Mo₂Zn₂C in P6₃/mmc / AM05 / mean density of states in a window of roughly ±0.2 eV centred on E_F: 0.771 states/eV per atom
Ru₆CoNi₃ in P4mm, using the Fe₆CoNi₃ cell parameters / r2SCAN / mean density of states in a window of roughly ±0.2 eV centred on E_F: 0.982 states/eV per atom / DOS spin polarization near E_F: -6.75 % / maximum atom-resolved spin moment: 1.026 Bohr magnetons
In₃GaN₃Sb in P3m1, +1.5% strain applied along the [0001] axis / HSE06 / mean density of states in a window of roughly ±0.2 eV centred on E_F: 0.139 states/eV per atom
delta-Pd₂Al₃, +2% axial strain along [11̄00] at fixed cross-section / r2SCAN / mean density of states in a window of roughly ±0.2 eV centred on E_F: 0.217 states/eV per atom / strain energy: 4.471 meV per atom / uniaxial normal stress (compression negative): 4.400 GPa